According to r2SCAN+rVV10 with dielectric-dependent hybrid r2SCAN band edges, P-4m2 InGaP2(112) [zincblende (110)] on I-42d CuGaSe2(110), fit 2 (remark: not checked against measurements) has a valence offset (film less substrate) of -0.18 eV and a conduction offset (film less substrate) of 0.40 eV.
At the r2SCAN+rVV10 with HSE06 band edges level, tetragonal HgCdTe2(001) [zincblende (100)]/tetragonal Ba2PbO4(001) shows a valence offset (film less substrate) of 1.07 eV and a conduction offset (film less substrate) of -0.91 eV.
At the r2SCAN+rVV10 level, I-42d CdSnAs2(110) on P213 FeSi(110) shows a work of separation of 2.15 J/m², a shortest distance across of 2.37 Å and an interface dipole of -0.81 eV.
According to dielectric-dependent hybrid r2SCAN, AlN (space group P6_3mc, no. 186) has a calculated band gap of 6.71 eV. Measurements on AlN (phase not stated) find a band gap of 6.3 eV (5 K).